D019 Fe3Ga, -1.5% biaxial strain in the (0001) plane | AM05 | magnetic moment 1.6 μB per atom